{"formula": "GaAl2AsSb2", "sg": "P3m1", "case": "-0.75% biaxial strain in the (0001) plane", "xc": "PBE", "lowest zone-center optical phonon frequency (negative if imaginary) [cm^-1]": 44.17}
{"formula": "CaMgHfGe2", "sg": "Cmmm, orthorhombic", "xc": "PBEsol", "lowest zone-center optical phonon frequency (negative if imaginary) [cm^-1]": 82.93}
{"formula": "TiHf2NbSi8", "sg": "Pmm2", "xc": "MACE-MPA-0 (machine-learned potential)", "lowest zone-center optical phonon frequency (negative if imaginary) [cm^-1]": 78.51}
{"formula": "Ag3Al4", "sg": "Amm2, orthorhombic", "xc": "PET-MAD-S 1.6 (machine-learned potential)", "lowest zone-center optical phonon frequency (negative if imaginary) [cm^-1]": -53.55}
{"formula": "RhCd2", "sg": "P4/mmm, tetragonal", "case": "-0.8% (001) biaxial strain", "xc": "MACE-MPA-0 (machine-learned potential)", "lowest zone-center optical phonon frequency (negative if imaginary) [cm^-1]": 84.19}
{"formula": "Cd2Al3InSe8", "sg": "C2", "xc": "PET-MAD-S 1.6 (machine-learned potential)", "lowest zone-center optical phonon frequency (negative if imaginary) [cm^-1]": 39.72}
{"formula": "Au4NF", "sg": "I-4m2, tetragonal", "xc": "PET-MAD-S 1.6 (machine-learned potential)", "lowest zone-center optical phonon frequency (negative if imaginary) [cm^-1]": -65.13}
{"formula": "LaRhSi3", "sg": "I4mm, tetragonal", "xc": "PBEsol", "lowest zone-center optical phonon frequency (negative if imaginary) [cm^-1]": 129.8}